Calculated properties

Formula; Space group; Case; Functional; Remark; Substitution energy [eV]
BaNiGe; #62; Si on the Ge site (Si_Ge), 1 in 8; r²SCAN+SOC; doubtful: it includes the strain energy of another functional's geometry; 0.07
Ruddlesden–Popper Ba3Sn2O7; -; Ta on the Sn site (Ta_Sn), 1 in 4; rev-vdW-DF2; doubtful: it includes the strain energy of another functional's geometry; -3.44
Ca2AgZn3Sn4; #21; Bi on the Sn site (Bi_Sn) (site 3 of 3), 1 in 12; PET-MAD-S 1.6 (machine-learned potential); -; 0.15
TaNb5As2P4; #1; W on the Ta site (W_Ta), 1 in 4; PET-MAD-S 1.6 (machine-learned potential); -; 1.35
Ga5NPAs3; Imm2; S substituting for N, 1 in 5; MACE-MPA-0+D3(BJ) (machine-learned potential); -; -2.18
Cd2ZnO3; #44; Ga on the Cd site (Ga_Cd), 1 in 10; BEEF-vdW; -; -1.97
In6N2P3As; #156; Se on the P site (Se_P) (site 1 of 3), 1 in 9; DFT (r2SCAN); -; -0.62
NbIr3; Pm-3m; Pd substituting for Ir, 1 in 24; PET-MAD-S 1.6 (machine-learned potential); -; 0.53
La2RhSi3; #191; Al on the Si site (Al_Si), 1 in 12; N12; -; 0.90
InGa5Sb6; #146; Se on the Sb site (Se_Sb) (site 4 of 4), 1 in 24; mBEEF; doubtful: it includes the strain energy of another functional's geometry; 0.25
ZrTa2AlC2; #194; Nb on the Zr site (Nb_Zr), 1 in 8; hybrid DFT (HSE06); doubtful: it includes the strain energy of another functional's geometry; 0.61
Ca2Ag; #139; Mg on the Ag site (Mg_Ag), 1 in 9; DFT (r2SCAN); -; 0.63
In3SeF7; -; Br substituting for F (site 1 of 3) in a sheet, 1 in 21; DFT (PBEsol); -; 1.57
Ca2Au3Bi; #191; Ti on the Ca site (Ti_Ca) (next to 12 Au and 2 Ca), 1 in 12; DFT (LDA); doubtful: it includes the strain energy of another functional's geometry; 1.92
In5Ga2As7; #8; Cd on the In site (Cd_In) (site 4 of 5), 1 in 15; DFT (LDA); doubtful: it includes the strain energy of another functional's geometry; 0.76
La10Sn4O3; I4/mmm; Al substituting for Sn (9-fold site), 1 in 8; PET-MAD-S 1.6 (machine-learned potential); -; 1.51
MgScIrPt; #99; Zn on the Mg site (Zn_Mg), 1 in 8; DFT (r2SCAN); -; 0.48
LiLuC2O6; #148; Hg on the Li site (Hg_Li), 1 in 4; r²SCAN+D4; -; 5.71
Ga2Al2As3Sb; Cm; Te substituting for Sb (site 2 of 2), 1 in 6; DFT (r2SCAN); -; 0.53
copper(II) metasilicate; #51; As on the O site (As_O) (2-fold site), 1 in 24; HSE06+D3(BJ); "not the ground state; doubtful: it includes the strain energy of another functional's geometry"; 6.35
Hg3Zn5S4Te4; Pm; Sb substituting for Te (site 4 of 4), 1 in 8; PET-OMAD-S (machine-learned potential); -; 1.25
Mg3La4Y; #123; Sr on the La site (Sr_La) (13-fold site), 1 in 16; DFT (r2SCAN); -; 0.42
Y2RuAgC; #123; La on the Y site (La_Y), 1 in 12; hybrid DFT (HSE06); -; 0.53
AuCu6Sn5; P-6m2; Pt substituting for Cu (site 1 of 3), 1 in 18; optB88-vdW; doubtful: it includes the strain energy of another functional's geometry; -1.17
YTa3N6; #11; As on the N site (As_N) (site 6 of 6), 1 in 24; PET-OMat-S (machine-learned potential); -; 4.31
Pd2Cu3Ga8; #65; Zn on the Ga site (Zn_Ga) (next to 4 Cu, 4 Ga and 2 Pd), 1 in 16; WC; doubtful: it includes the strain energy of another functional's geometry; 0.07
ordered Zr0.25Ti0.75PtSi; #6; vanadium on the Ti site (site 1 of 3), 1 in 6; hybrid DFT (HSE06); doubtful: it includes the strain energy of another functional's geometry; 0.67
Ga5Al3N7P; #156; In on the Ga site (In_Ga) (site 3 of 5), 1 in 15; WC; doubtful: it includes the strain energy of another functional's geometry; 1.19
Mo5Ag2; #139; Cu on the Ag site (Cu_Ag), 1 in 10; r²SCAN+SOC; doubtful: it includes the strain energy of another functional's geometry; -0.33
BaPd6Sb4; #187; Cd on the Sb site (Cd_Sb) (9-fold site), 1 in 12; r²SCAN-L; doubtful: it includes the strain energy of another functional's geometry; 0.33
In2HgTe2; #2; Cd on the In site (Cd_In) (next to 2 Hg and 4 Te), 1 in 12; hybrid DFT (HSE06); -; -0.05
ScRhNiSi3; #12; Ga on the Si site (Ga_Si) (3-fold site), 1 in 24; vdW-DF-cx; doubtful: it includes the strain energy of another functional's geometry; 0.31